Within r2SCAN, RaBaN<sub>2</sub>H<sub>2</sub> (P2<sub>1</sub>/m) is found to have a formation energy from the elements of -0.66 eV atom⁻¹.

BaGaSbO (Pmn2<sub>1</sub>) was studied in r2SCAN, where its formation energy from the elements equals -1.66 eV atom⁻¹.

Within r2SCAN, calcium gold tin phosphide (Ca<sub>3</sub>Au<sub>3</sub>SnP<sub>2</sub>) (P-62m) is found to have a formation energy from the elements of -0.87 eV atom⁻¹.

Tc<sub>2</sub>O<sub>5</sub>F<sub>4</sub> (P-1) was studied in r²SCAN+rVV10, where its formation energy from the elements equals -1.76 eV atom⁻¹.